Simulation summary

When the splitting of surface-bound AlCl into adsorbed aluminum and chlorine atoms on Cu(111) is calculated with RPBE//rev-vdW-DF2 (remark: this method puts whole depositions too far uphill), the reaction energy (each species adsorbed separately) is 1.31 eV. When an In atom (bonded to 6 O; 3.39 Å from the defect) at interstitial H (charge -1; as H on metal; nearest metals Ga at 1.7 Å, Ga at 1.8 Å, Ga at 2.5 Å, In at 2.8 Å and Ga at 3.2 Å) in InGaZnO$_{4}$ (amorphous, quench rate = 270 K/ps) is calculated with LAK on r2SCAN geometries (remark: such values missed their lab check, which had only other elements; a learned potential made the glass; usually not the lowest form at this charge; includes a lasting rearrangement of the glass), the quadrupole coupling C_Q of ¹¹⁵In is -196 MHz. When the CCCO adsorbate on Rh(211) is calculated with rev-vdW-DF2 (remark: this method missed its lab check), the formation energy (against CH4(g), H2O(g) and H2(g)) is 3.78 eV. We ran RPBE//r2SCAN+rVV10 on the ligand transfer F* + TiCl4 → Cl* + TiFCl3, which hands Cl to a top Zn atom (originally bonded to 4 F and 1 O) on fluorinated (10$\bar{1}$0) facet of wurtzite-phase ZnO carrying 11.9 F per square nanometre (1.34 nm² slab cell) (remark: not checked against measurements; the surface is metastable, as it has a lower form) and found that its reaction energy (from the separated reactants to the separated products) is -0.62 eV and its reaction energy (from the separated reactants to the adsorbed products, before desorption) is 1.09 eV.